DFT results

Formula & Symmetry & Case & Functional & Remark & Result \\
\hline
ordered Hf0.5Ti0.5NbC2 & C2/m & -1.5% (100) biaxial strain, out-of-plane dimension fixed & MACE-MPA-0 (machine-learned potential) & - & strain energy 11.29 meV/atom; direction-averaged in-plane stress σip (positive for tension) -10.98 GPa \\
MoSSe & P-6m2 & -2.4% biaxial strain in the (0001) plane & MACE-MPA-0+D3(BJ) (machine-learned potential) & - & strain energy 20.56 meV/atom; direction-averaged in-plane stress σip (positive for tension) -7.565 GPa \\
TiTaSi4 (titanium tantalum silicide) & F222 & (001)-plane biaxial strain: -4.5% & SevenNet-l3i5 (machine-learned potential) & - & strain energy 54.79 meV/atom; direction-averaged in-plane stress σip (positive for tension) -14.71 GPa \\
TaVMoO8 (tantalum vanadium molybdenum oxide) & Cm & (010)-plane biaxial strain: -1.5% & PBEsol & - & strain energy 6.922 meV/atom; direction-averaged in-plane stress σip (positive for tension) -5.291 GPa \\
Al2Cu & P-3m1 & +1% biaxial strain in the (0001) plane & PET-OMat-S (machine-learned potential) & - & strain energy 1.467 meV/atom; direction-averaged in-plane stress σip (positive for tension) 1.550 GPa \\
ordered SnGe0.5Si1.5N4 & Pm & ε_[001] = -2.4%, uniaxial & SevenNet-0 (machine-learned potential) & - & strain energy 3.300 meV/atom; uniaxial stress (tension positive) -3.212 GPa \\
ScAlO3 (scandium aluminum oxide) & C2/m & (001)-plane biaxial strain: -2.25% & PET-OMAD-S (machine-learned potential) & - & strain energy 11.31 meV/atom; direction-averaged in-plane stress σip (positive for tension) -8.037 GPa \\
intermetallic Mn3Ir2Al3 & P-6m2 & uniaxially strained by +2% along [0001], zero transverse strain & SevenNet-0 (machine-learned potential) & - & strain energy 4.323 meV/atom; uniaxial stress (tension positive) 4.394 GPa \\
In5GaSe5S & P3m1 & ε_[1-100] = -1.5%, uniaxial & SevenNet-l3i5+D3(BJ) (machine-learned potential) & - & strain energy 0.918 meV/atom; uniaxial stress (tension positive) -0.687 GPa \\
Sc6NiTe2 & P-62m & -2.4% uniaxial strain along [11-20], other dimensions held & PET-OMat-S (machine-learned potential) & - & strain energy 4.903 meV/atom; uniaxial stress (tension positive) -3.072 GPa \\
SrTiO3 (strontium titanium oxide) & P4mm & +1.6% (001) biaxial strain, out-of-plane dimension fixed & HSE06 & doubtful: it includes the strain energy of another functional's geometry & strain energy 4.987 meV/atom \\
WMoSe3Te & P3m1 & +2% biaxial strain in the (0001) plane & PBE+D3(BJ) & - & strain energy 9.977 meV/atom; direction-averaged in-plane stress σip (positive for tension) 3.858 GPa \\
ordered GaTe0.5Se0.5 & R3m & (0001)-plane biaxial strain: -2% & LDA & - & strain energy 6.769 meV/atom; direction-averaged in-plane stress σip (positive for tension) -2.161 GPa \\
In4Ga2P3As3 & Cm & +1.8% shear strain between [001] and [010] & PET-OMat-S (machine-learned potential) & - & strain energy 0.578 meV/atom; shear stress σs 0.383 GPa \\
ordered Hf0.25Zr0.25Ti0.5N & Cm & ε_[010] = -1.5%, uniaxial & PET-MAD-S 1.6 (machine-learned potential) & - & strain energy 2.568 meV/atom; uniaxial stress (tension positive) -4.975 GPa \\
Li2NbOsO6 (lithium niobium osmium oxide) & R3 & (0001)-plane biaxial strain: -1.6% & SevenNet-0 (machine-learned potential) & - & strain energy 2.869 meV/atom; direction-averaged in-plane stress σip (positive for tension) -2.705 GPa \\
AlTaO4 (aluminum tantalum oxide) & C2/m & (001)-plane biaxial strain: -1.2% & PBEsol & doubtful & strain energy 4.667 meV/atom \\
InBi3Te3 (indium bismuth telluride) & R3m & +3% (0001) biaxial strain, out-of-plane dimension fixed & GFN1-xTB (tight binding) & - & strain energy 10.30 meV/atom; direction-averaged in-plane stress σip (positive for tension) 1.534 GPa \\
ordered Mg0.625Zn0.375O & R3m & (0001)-plane biaxial strain: -1.5% & PBEsol & - & strain energy 4.989 meV/atom; direction-averaged in-plane stress σip (positive for tension) -5.769 GPa \\
intermetallic Ir7Ni & C2/m & (100)-plane biaxial strain: +1.2% & GFN1-xTB (tight binding) & - & strain energy 5.012 meV/atom; direction-averaged in-plane stress σip (positive for tension) 3.682 GPa \\
rock salt LaN & Fm-3m & ε_[001] = -2.4%, uniaxial & LDA & - & strain energy 6.562 meV/atom; uniaxial stress (tension positive) -5.131 GPa \\
ordered Ge0.125Si0.875 & R3m & ε_[0001] = +1.5%, uniaxial & Tersoff (force field) & - & strain energy 2.346 meV/atom; uniaxial stress (tension positive) 2.465 GPa \\
ordered MoSe0.5S1.5 & - & 2D sheet, +0.8% in-plane biaxial strain & Stillinger-Weber (force field) & - & strain energy 1.474 meV/atom; mean in-plane stress (σxx + σyy)/2 (negative in compression) 0.996 N/m \\
La2O2Se & P-3m1 & uniaxially strained by +2% along [0001], zero transverse strain & PET-OMat-S (machine-learned potential) & - & strain energy 3.997 meV/atom; uniaxial stress (tension positive) 2.972 GPa \\